Simulation summary

Formula & Case & Theory & Remark & Result \\
\hline
a-HfO$_{2}$ (6.7 OH/nm²) & reaction O-H* + Hf(NMe2)4 → O-Hf(NMe2)3* + HNMe2 (Hf(NMe2)4 = tetrakis(dimethylamido)hafnium) at a full inhibitor layer of pinacolborane (bound by HBpin + H* → BC6H12O2* + H2; 3.3 per nm²), 1.19 nm² surface unit cell, gas-phase pressure of 10 Pa & transition-state theory on rev-vdW-DF2//r2SCAN+rVV10 & not checked against measurements; from a constrained structure, not a true saddle; one patch of a glass that a learned potential made; the final products' energy is unknown; with estimated vibrations & log10(r$_{net}$ / s⁻¹) per site at 150 °C, competing reactions neglected -80.9; log10(r$_{net}$ / s⁻¹) per site at 250 °C, competing reactions neglected -66.5; log10(r$_{net}$ / s⁻¹) per site at 350 °C, competing reactions neglected -56.6 \\
NH$_{2}$-functionalized α-cristobalite SiO$_{2}$(101) (4.9 groups nm⁻²) & reaction N-H* + Hf(MeCp)2Me(OMe) → N-Hf(MeCp)2(OMe)* + CH4 (Hf(MeCp)2Me(OMe) = methoxo(methyl)bis(methylcyclopentadienyl)hafnium), 1.63 nm² surface unit cell, gas-phase pressure of 10 Pa & transition-state theory on HSE06-D3(BJ)//r2SCAN+rVV10 & r2SCAN+rVV10 missed its lab check on sticking probabilities; the slab has a lower form; the surface is metastable, as it has a lower form; with estimated vibrations & log10(r$_{net}$ / s⁻¹) per site at 150 °C, competing reactions neglected -8.9; log10(r$_{net}$ / s⁻¹) per site at 250 °C, competing reactions neglected -8.1; log10(r$_{net}$ / s⁻¹) per site at 350 °C, competing reactions neglected -7.5; log10(r$_{net}$ / s⁻¹) per site at 450 °C, competing reactions neglected -7.0 \\
bare (100) face of TiN & reaction [C6H5O]* + MoCl5 → Cl* + [C6H5O]MoCl4 at a full inhibitor layer of phenol (bound by phenol → C6H5O* + ½ H2; 5.6 per nm²), less one molecule per cell,, 1.78 nm² surface unit cell, gas-phase pressure of 10 Pa & transition-state theory on rev-vdW-DF2//r2SCAN+rVV10 & not checked against measurements; each molecule is taken to wait as the bound ion; from a constrained structure, not a true saddle; its electronic state is in doubt; the adsorbed precursor is ionized, so this holds only at about one per cell; the top may be a constrained point on the way into the layer; with estimated vibrations & log10(r$_{net}$ / s⁻¹) per site at 250 °C, competing reactions neglected -9.8; log10(r$_{net}$ / s⁻¹) per site at 400 °C, competing reactions neglected -6.5; log10(r$_{net}$ / s⁻¹) per site at 550 °C, competing reactions neglected -5.4 \\
clean Ru(0001) surface & reaction Hf(NMe2)4 → Hf(NMe2)3* + NMe2* (Hf(NMe2)4 = tetrakis(dimethylamido)hafnium) at a full inhibitor layer of butyltrihydroxysilane (bound by Si(nBu)(OH)3 → SiC4H11O3* + ½ H2; 5.1 per nm²), less one molecule per cell,, 1.57 nm² surface unit cell, gas-phase pressure of 10 Pa & transition-state theory on r2SCAN+rVV10 & not checked against measurements; from a constrained structure, not a true saddle; the final products' energy is unknown; the reference layer relaxed to a lower form; with estimated vibrations & log10(r$_{net}$ / s⁻¹) per site at 150 °C, competing reactions neglected -41.3; log10(r$_{net}$ / s⁻¹) per site at 250 °C, competing reactions neglected -34.7; log10(r$_{net}$ / s⁻¹) per site at 350 °C, competing reactions neglected -30.2 \\